First-principles data

Q: What does r2SCAN give for orthorhombic magnesium nickel phosphide MgNi2P (Pnma) (+1% uniaxial strain along [001])?
A: The density of states N(E) averaged over approximately E_F ± 0.4 eV is 0.360 states/eV per atom.

Q: What does LAK give for trigonal hafnium vanadium nitride Hf2VN3 (P-3m1) (-2.4% biaxial strain in the (11-20) plane)?
A: The density of states N(E) averaged over approximately E_F ± 0.4 eV is 0.388 states/eV per atom.

Q: What does PBEsol give for Co6TiSiGe5 (P6mm) (at 10 GPa)?
A: The density of states N(E) averaged over approximately E_F ± 0.4 eV is 0.723 states/eV per atom, the spin polarization ratio near the Fermi energy is -0.62 % and the maximum spin magnetic moment on a single atom is 0.181 μB.

Q: What does PBE give for tetragonal Co4Cu3FeMn4Ni4 (I4mm)?
A: The density of states N(E) averaged over approximately E_F ± 0.4 eV is 0.943 states/eV per atom, the spin polarization ratio near the Fermi energy is 4.70 % and the maximum spin magnetic moment on a single atom is 2.826 μB.

Q: What does PBE give for orthorhombic niobium vanadium oxide NbV3O8 (Cmmm) (+1.12% shear strain between [001] and [010])?
A: The density of states N(E) averaged over approximately E_F ± 0.4 eV is 0.436 states/eV per atom, the spin polarization ratio near the Fermi energy is 84.61 % and the maximum spin magnetic moment on a single atom is 1.283 μB.

Q: What does PBEsol give for orthorhombic hafnium vanadium titanium oxide HfV2TiO8 (Cmm2) (on the lattice of HfNb2TiO8)?
A: The density of states N(E) averaged over approximately E_F ± 0.4 eV is 0.405 states/eV per atom, the spin polarization ratio near the Fermi energy is 95.64 % and the maximum spin magnetic moment on a single atom is 0.990 μB.

Task: estimate the PBE result for orthorhombic tungsten vanadium nitride W2VN3 (Pmn21).
Answer: density of states N(E) averaged over approximately E_F ± 0.4 eV 0.520 states/eV per atom

Q: What does r2SCAN give for monoclinic tungsten oxide WO2 (P21/c)?
A: The density of states N(E) averaged over approximately E_F ± 0.4 eV is 0.168 states/eV per atom.

Q: What does LDA give for trigonal As2B5InSb4 (P3m1)?
A: The density of states N(E) averaged over approximately E_F ± 0.4 eV is 0.119 states/eV per atom.

Task: estimate the r2SCAN result for monoclinic intermetallic Ti2TaCo3 (Cm) (-2.4% uniaxial strain along [001]).
Answer: density of states N(E) averaged over approximately E_F ± 0.4 eV 0.871 states/eV per atom, strain energy E_s 2.212 meV/atom and σ_uniaxial (tensile > 0) -2.060 GPa

Task: estimate the rev-vdW-DF2 result for orthorhombic tungsten rhenium selenide W3ReSe8 (Pmm2).
Answer: density of states N(E) averaged over approximately E_F ± 0.4 eV 0.206 states/eV per atom

Task: estimate the revPBE result for monoclinic niobium titanium oxide NbTi3O8 (C2/m) (-1.2% uniaxial strain along [100]) (remark: doubtful).
Answer: density of states N(E) averaged over approximately E_F ± 0.4 eV 0.364 states/eV per atom

Task: estimate the PBE+D3(BJ) result for trigonal Hf2Se3Te (P-3m1) (P3m1 order with 12% unlike pairs).
Answer: density of states N(E) averaged over approximately E_F ± 0.4 eV 0.187 states/eV per atom and E − E(P3m1 order, 25% unlike pairs) 0.609 meV/atom

Q: What does BLYP give for C14 TiZn2 (P63/mmc) (+3% biaxial strain in the (0001) plane, other dimensions held) (remark: doubtful)?
A: The density of states N(E) averaged over approximately E_F ± 0.4 eV is 1.190 states/eV per atom.

Q: What does PBEsol give for TaV4WC6 (P-6) (-1.6% biaxial strain in the (0001) plane)?
A: The density of states N(E) averaged over approximately E_F ± 0.4 eV is 0.815 states/eV per atom, the strain energy E_s is 9.590 meV/atom and the mean biaxial stress (tension positive) is -9.927 GPa.

Task: estimate the rev-vdW-DF2 result for orthorhombic molybdenum tin telluride Mo3SnTe8 (Pmm2) (+6.75% shear strain between [100] and [001]).
Answer: density of states N(E) averaged over approximately E_F ± 0.4 eV 0.404 states/eV per atom, strain energy E_s 12.48 meV/atom and shear component of the stress tensor 2.256 GPa